Calculated properties

r²SCAN gives monoclinic In<sub>2</sub>N<sub>21</sub>P<sub>12</sub> (C2/m) a K<sub>0</sub> of 81 GPa.
r²SCAN+rVV10 gives trigonal CuScTe<sub>2</sub> (P-3m1) (non-spin-polarized) a K<sub>0</sub> of 68 GPa.
r²SCAN predicts that MoRuIrB6 (Ama2) has a K<sub>0</sub> of 312 GPa.
r²SCAN+U+rVV10 gives monoclinic Br<sub>4</sub>Mn<sub>3</sub>Pb<sub>2</sub>Se<sub>3</sub> (C2/m) a K<sub>0</sub> of 40 GPa.
r²SCAN+rVV10 gives K2AgAu2 (Cmce) a K<sub>0</sub> of 38 GPa.
r²SCAN+rVV10 predicts that Ga4As4H4IBr3 (Pm) has a K<sub>0</sub> of 27 GPa.
r²SCAN predicts that orthorhombic O<sub>7</sub>STe<sub>2</sub> (Pmn2<sub>1</sub>) has a K<sub>0</sub> of 30 GPa.
r²SCAN predicts that cubic AgMg<sub>2</sub>Pd (Fm-3m) has a K<sub>0</sub> of 87 GPa.
r²SCAN gives trigonal C<sub>2</sub>Sc<sub>2</sub>V (P-3m1) a K<sub>0</sub> of 125 GPa.
r²SCAN+U predicts that orthorhombic AlF<sub>2</sub>O<sub>6</sub>V<sub>3</sub> (Pmm2) has a K<sub>0</sub> of 157 GPa.
r²SCAN+rVV10 predicts that tetragonal AlAs<sub>2</sub>Ga<sub>3</sub>Sb<sub>2</sub> (P-4m2) has a K<sub>0</sub> of 65 GPa.
r²SCAN gives orthorhombic H<sub>2</sub>Ni<sub>11</sub>Ti<sub>3</sub> (Cmmm) a K<sub>0</sub> of 212 GPa.
r²SCAN gives cubic ordered Ge<sub>0.9375</sub>Si<sub>0.0625</sub> (F-43m) a K<sub>0</sub> of 73 GPa.
r²SCAN gives orthorhombic BCNb<sub>2</sub> (Cmcm) a K<sub>0</sub> of 273 GPa.
r²SCAN+rVV10 predicts that Pd2PtP4S2 (P21/c) has a K<sub>0</sub> of 85 GPa.
r²SCAN+rVV10 predicts that rhombohedral As<sub>4</sub>CaGa<sub>2</sub>Si<sub>2</sub> (R-3m) has a K<sub>0</sub> of 47 GPa.